Rb2HfBr6 (Fm-3m) | PET-MAD-S 1.6 (machine-learned potential) | arithmetic mean of the Voigt and Reuss shear moduli: 6.93 GPa | VRH-averaged elastic modulus E: 17.72 GPa | elastic modulus C11: 19.17 GPa | elastic modulus C12: 10.32 GPa | elastic modulus C44: 9.37 GPa | ν_H: 0.277
cubic LiCuTe (F-43m, cubic) | PET-OMat-S (machine-learned potential) | mean atomic volume: 20.3 A^3/atom
orthorhombic VIr, uniaxial ε_[010] = +2.4%, ε_⊥ = 0 | HSE | lowest ω_opt(Γ) (< 0 if imaginary): 123.7 cm^-1
tetragonal RbNaLi2Te2 (P4mm, tetragonal) | GGA-PBEsol (remark: doubtful) | direction-averaged hole mass m_h (harmonic mean): 0.744 m0